DFT results

Within r2SCAN+rVV10, a surface Ir atom (bonded to H and 9 Ir; 1.2 Å below the adsorbate-free surface's top heavy atom) beside reacted HCHO (split into CHO (on Ir and O) and H (on Ir)) on 0.25 ML O(fcc)/Ir(111)-(2×2) (surface coverage 0.98 nm⁻²) (remark: other products may be lower) is found to have an Ir-H bond distance of 1.59 Å, a shortest Ir-Ir bond distance of 2.66 Å and a max. Ir-Ir bond distance of 2.76 Å.